Computed values

When fluorine at the Σ17 (530)[001] symmetric tilt boundary of bcc W (one impurity atom per 0.88 nm²) is calculated with r2SCAN (remark: only its sign was checked against measurements; a lower, rearranged form isn't counted), the effect of solute on work of separation, per solute atom, Rice-Wang (positive = cohesion-enhancing, negative = embrittling), without solute rearrangement to other surface sites is -3.02 eV and the change in ideal work of separation per area, solute remaining where cleavage leaves it is -0.55 J m⁻².

We ran r2SCAN on In at the bcc Mo Σ19 (116)[1-10] symmetric tilt boundary (one impurity atom per 0.61 nm²) (remark: only its sign was checked against measurements) and found that its Rice-Wang change in work of separation per solute atom, solute at its most stable site on either fracture surface (negative if embrittling) is -1.53 eV and its Δ(2γ_int), solute at its most stable site on either fracture surface is -0.40 J m⁻².

We ran PBEsol on In at the Σ27(115)[1-10] STGB in fcc Cu (one impurity atom per 1.00 nm²) (remark: only its sign in r2SCAN was checked against measurements) and found that its Rice-Wang change in work of separation per solute atom, solute at its most stable site on either fracture surface (negative if embrittling) is -0.70 eV.